| Formula | Symmetry | System | Functional | Remark | Result |
|---|---|---|---|---|---|
| H loss from cyclo[CH2CH2CH2CHCH]* to the surface, giving cyclo[CH2CH2CHCHCH]* + H*, on Ni(111) | - | - | RPBE//rev-vdW-DF2 | - | TS energy vs. gas-phase reactant 0.73 eV |
| bcc Mo(110) / about 10 Å of melt-quenched Ta / bcc Mo(110) junction | - | ground state among 2 small samples only, first-named layer at the bottom, close-packed rows parallel across the stack | r2SCAN + Landauer transport | this method missed its lab check on sharp joins of pure metals; a learned potential made the glass; the film has at least partly crystallized | Sharvin-corrected specific resistance 1.38 fΩ m²; average reflection probability R 61.5 %; areal Landauer conductance 0.4456 ×10¹⁵ S/m² |
| vacancy-compensated Sb-doped Hf0.5Zr0.5O2 (monoclinic, P21/c) with 6.25% Sb on cation sites and 1.56% vacancies on O sites | - | fully relaxed, single Hf15Zr15Sb2O63 SQS | r2SCAN+rVV10 | not checked against measurements | energy above the polar orthorhombic phase (Pca2_1) -20.8 meV per formula unit |
| elemental ruthenium (Ru) | P63/mmc, #194 | cleavage fracture on a (0001) plane decorated with Mg_Ru substitutional defects, Γ_Mg = 3.95 nm⁻² (1 per 4 primitive 2D cells), cell charge q = 0, cleaved between atomic planes spaced by 2.13 Å | r2SCAN | not checked against measurements | change in rigid work of separation per Mg atom relative to the pure crystal -1.17 eV; σ_max of the rigid traction–separation curve 34.4 GPa; change in peak cohesive stress (σ_max − σ_max,pure)/σ_max,pure -13.2 % |
| gaseous Ge(tBu)Cl3⁻ | - | doublet, anion of: (tert-butyl)trichlorogermane | ωB97X-D3(BJ) | - | energy of zero-point vibrations 3.403 eV |
| CH3CH adsorbate on CoSi2(111), Si-terminated | - | - | optB88-vdW//rev-vdW-DF2 | the same calculation in rev-vdW-DF2 missed its lab check | E_f (vs. CH4(g), H2(g)) 1.38 eV |
| polar Pca2₁ phase of HfO2 with 9.38 cat.% Pb and compensating vacancies on 4.69% of O sites | - | mechanically free, single Hf29Pb3O61 SQS, monodomain, long axis as 1, polarization as 3, sign of P taken from the fluorite reference | r2SCAN | not checked against measurements | d33 -1.6 pm/V; d31 -6.2 pm/V; d32 -4.2 pm/V; d15 -6.5 pm/V; d24 5.6 pm/V; clamped-film piezoelectric coefficient d33,f along c -4.30 pm/V |
| gas-phase dissociative electron attachment e⁻ + GeCl3(dmp) → GeCl2(dmp) + Cl⁻ | - | dmp: 3-dimethylaminopropyl | B2GP-PLYP-D3(BJ)//ωB97X-D3(BJ) | not checked against measurements | Eth (thermochemical, 0 K) 0.22 eV |
| Mg2Cu | Fddd | with a the shortest axis and c the longest | LAK | not checked against measurements | ρ₀λ product along a (constant mean free path approximation) 12.2 ×10⁻¹⁶ Ω m²; ρ₀λ product along b (constant mean free path approximation) 14.3 ×10⁻¹⁶ Ω m²; ρ₀λ product along c (constant mean free path approximation) 17.6 ×10⁻¹⁶ Ω m²; orientation-averaged ρ₀λ figure of merit in the constant-mean-free-path approximation 14.4 ×10⁻¹⁶ Ω m² |
| the reaction TiI4* → TiI3* + I* on Al-terminated Al3Ti(110) | - | - | harmonic transition-state theory on r2SCAN+rVV10//rev-vdW-DF2 | the same calculation in rev-vdW-DF2 missed its lab check on barriers; may include the slab's own magnetism | 200 °C forward rate constant, log10(k/s⁻¹) 12.2; 300 °C forward rate constant, log10(k/s⁻¹) 12.2; 400 °C forward rate constant, log10(k/s⁻¹) 12.3; log10(k_rev/s⁻¹) at 300 °C, per site at unit coverages 11.0; log10 of the reactive sticking probability at 300 °C 0.0 |
| β-trisilicon tetranitride | - | C_Si–P_Si center, charge-state-specific ground-state geometry | HSE06 | not checked against measurements | defect relaxation volume for q = 0 -7.5 Å³ |
| anatase titanium(IV) oxide | I41/amd, #141 | point defect Pd_i | r2SCAN | - | Bader charge on Pd for defect charge state q = +4 1.42 e; Bader charge on Pd for defect charge state q = +2 0.84 e; Bader charge on Pd for defect charge state q = +1 0.56 e; Bader charge on Pd for defect charge state q = 0 0.26 e |
| •C≡Si_3 centre near the polar-face 4H-SiC/SiO2 interface | - | 0.8 Å into the 4H-SiC from interface 2, the C face, (000-1), of 4H-SiC against SiO2, total charge +1, reaction: among the atoms of C-H + H in a bond of the channel, a step that breaks C-H and Si-H and forms C-H and C-Si | HISS | one path at one site in one model; the reactants have a lower arrangement; the same calculation in HSE06 missed its lab check | energy of the initial state relative to the neutral dangling bond alone, H2 in the gas and a hole at the valence edge of 4H-SiC -1.97 eV |
| a-InZnO (In:Zn = 1:3) | - | O atom (bonded to 2 In and 2 Zn at 1.97 to 2.18 Å) (the lower in coupling of 2 such), quenched, defect-free, sample ID 3 | LAK on r2SCAN geometries | such values missed their lab check; a learned potential made the glass | nuclear quadrupole coupling constant C_Q of ¹⁷O -1.45 MHz |
| amorphous In-Ga-Zn oxide (In:Ga:Zn = 5:1:3) | - | Zn atom (bonded to 4 O; 3.84 Å from the defect) at interstitial H (charge +1; as a hydroxyl; nearest metals Zn at 2.3 Å, In at 2.6 Å, In at 2.7 Å, In at 2.8 Å and In at 2.9 Å) | r2SCAN | not checked against measurements; a learned potential made the glass; without the cell's charged background, about 0.2 eV higher per unit of positive charge; with the core hole its sign may differ | initial-state Zn 1s core-level binding energy shift relative to the Zn average in the defect-free film 0.22 eV; Zn 1s binding energy shift without final-state effects, relative to the same atom in the absence of the defect -0.01 eV |
| gas-phase reaction HfI4 + B(OH)(OSiH3)2 → Hf(OB(OSiH3)2)I3 + HI | - | second reactant: a molecular model of boron's hydroxyl; surface modeled: silica | ωB97M-V//ωB97X-D3(BJ) | not checked against measurements; the new group bends back onto the metal, which a surface may not allow | molar reaction enthalpy ΔrH at T = 298 K -21.7 kJ mol⁻¹; Gibbs free energy of reaction at 100 °C and 1 bar -16.3 kJ mol⁻¹; Gibbs free energy of reaction at 200 °C and 1 bar -14.4 kJ mol⁻¹; Gibbs free energy of reaction at 300 °C and 1 bar -12.5 kJ mol⁻¹; Gibbs free energy of reaction at 400 °C and 1 bar -10.6 kJ mol⁻¹ |
| amorphous SiO2 with 4.1 OH per nm² | - | intact adsorbed HexSH, coverage 0.69 per nm² | r2SCAN on r2SCAN+rVV10 geometries | one small patch, and a learned potential made the glass; the surface is metastable, as it has a lower form | vacuum level with the adsorbate relative to that of the adsorbate-free surface 0.16 eV |
| gas-phase dissociative electron attachment e⁻ + SeEtCl → SeCl⁻ + C2H5 | - | - | B2GP-PLYP-D3(BJ)//ωB97X-D3(BJ) | not checked against measurements | Eth (thermochemical, 0 K) 0.17 eV |
| amorphous HfO2 with 6.7 OH/nm² | - | reaction O-[C3H9Si]* + Hf(OtBu)4 → O-Hf(OtBu)3* + [C3H9Si]OtBu (Hf(OtBu)4 = tetrakis(tert-butoxo)hafnium) at a full inhibitor layer of (dimethylamino)trimethylsilane (bound by SiMe3(NMe2) + H* → SiC3H9* + C2H7N; 2.5 per nm²), in-plane cell area 1.19 nm² | ωB97M-V//r2SCAN+rVV10 | not checked against measurements; crowded by its periodic images; one patch of a glass that a learned potential made | activation energy Ea referenced to the adsorbed state 1.84 eV |
| homogeneous gas-phase protolytic reaction between BF3 and HCl producing BClF2 and HF | - | - | transition-state theory with Eckart tunneling on r2SCAN-D4//ωB97X-D3(BJ) | the same calculation in ωB97M-V missed its lab check on rates | log10 rate constant (cm3 molecule-1 s-1, 100 °C, high-P limit) -26.3; log10 rate constant (cm3 molecule-1 s-1, 200 °C, high-P limit) -23.4; log10 rate constant (cm3 molecule-1 s-1, 300 °C, high-P limit) -21.5; log10 rate constant (cm3 molecule-1 s-1, 400 °C, high-P limit) -20.2 |
| MoO(C6H6)* dissociation into MoO* and C6H6* on Mo(110) | - | - | r2SCAN+rVV10//rev-vdW-DF2 | the same calculation in rev-vdW-DF2 missed its lab check; the saddle has no imaginary mode on a rigid slab | energy barrier for the surface reaction from the adsorbed initial state 0.68 eV |
| wurtzite ZnO | P63mc | vanadium (V, which isn't a vacancy) on Zn's site, charge +2, spin 1/2, about Cs symmetry | DD-PBE0 on HSE06 geometries | - | total oxygen spin population 0.04 electrons; total vanadium spin population 0.94 electrons; total zinc spin population 0.02 electrons |
| surface reaction SiCl2OCH(CH2N(CH3)2)(CH3)(ads) → dmap(ads) + SiCl2(ads) on NiSi2(111) (Si termination) | - | dmap: 1-dimethylamino-2-propoxide | r2SCAN+rVV10//rev-vdW-DF2 | not checked against measurements | energy change of the surface reaction, each species adsorbed on its own 0.33 eV |
| an O vacancy near the interface of amorphous SiO2 on amorphous InGaZnO4 (model 2) | - | 1.8 Å into the amorphous SiO2 from interface 1, total charge 0, reaction: Si-Si + a free H atom → Si• + H-Si, or a bridge of H | RPBE + transition-state theory with a kT/h prefactor | one path at one site in one model; may include a change elsewhere in the stack; not checked against measurements | log10 k_−1 (k_−1 in s⁻¹, reverse step, ZPE-corrected) at 125 °C -11.8; log10 k_−1 (k_−1 in s⁻¹, reverse step, ZPE-corrected) at 400 °C -1.5 |
| 3R-MoS2 | R3m | interstitial P | G0W0@r2SCAN + r2SCAN+rVV10 relaxation energies | a lower state may be missing; not converged with the cell's size; not checked against measurements | acceptor level (0/-) above Ev 0.17 eV |
| hydrogenated amorphous carbon with 36 atomic percent hydrogen (simulated as C96H54) | - | reaction C=C + H2O → C(OH)-CH of one molecule with one C=C bond, at one 1.34 Å bond picked as typical, with the attacked C bonded to 1 H and 2 C, and the double bond's other C to 1 H and 2 C at angles of 119° and 121° to the bond | PBE0-D3(BJ) on r2SCAN+rVV10 geometries | not checked against measurements; the glass is a bond-switching model | energy of the pre-reaction complex relative to the gas-phase molecule and the bare glass 0.11 eV |
| gaseous AlMe(OiPr)⁻ | - | singlet, anion of: isopropoxo(methyl)aluminium | ωB97X-D3(BJ) | - | energy of zero-point vibrations 3.593 eV |
| Mg and Ta co-doped wurtzite AlN (25% and 12.5% of cation sites, respectively) | - | (0001) film, -2% biaxial strain, one Al30Mg12Ta6N48 SQS, single-domain | PBEsol | not checked against measurements | stiffness matrix element C11 306 GPa; stiffness matrix element C12 143 GPa; stiffness matrix element C13 111 GPa; stiffness matrix element C33 263 GPa; stiffness matrix element C44 75 GPa |
| CH2NH2 adsorbate on Mo3Si(110), Si-terminated | - | - | RPBE//rev-vdW-DF2 | the same calculation in rev-vdW-DF2 missed its lab check | E_form (ref. CH4(g), NH3(g), H2(g)) 1.05 eV |
| Al(N(CH3)2)(acac)* → Al(N(CH3)2)* + acac* on Al/Ni-terminated NiAl(110) | - | acac: acetylacetonate | rev-vdW-DF2 | - | d(Al–O) at the transition state for the bond being cleaved 2.59 Å; ν_imag of the transition state (magnitude, slab frozen) 137 1/cm; net adsorbate charge at the transition state from Bader analysis -0.15 e; zero-point energy correction to the forward activation energy -0.10 eV |
| amorphous InGaZnO4 | - | Zn atom (bonded to 4 O; 3.84 Å from the defect) at an O vacancy (charge +2; the missing O was bonded to 2 Ga and 1 Zn; nearest metals Zn at 1.8 Å, Ga at 2.2 Å, Ga at 2.3 Å, Zn at 2.9 Å and Zn at 3.4 Å) | r2SCAN | such values missed their lab check; a learned potential made the glass | ⁶⁷Zn quadrupole coupling C_Q (eQV_zz/h) 24.3 MHz; asymmetry parameter η of the electric field gradient tensor 0.73 |
| gas-phase reaction cyclo[C(C(CH3)2)CHCHC(CH2)CHCH] → cyclo[C(C(CH2)(CH3))CHCHC(CH2)CHCH] + H | - | - | a collision-limit estimate on PBE0-D3(BJ) with Lindemann falloff | not checked against measurements | lg(k_upper / s⁻¹) at 300 °C, 100 Pa of N2 -7.7 |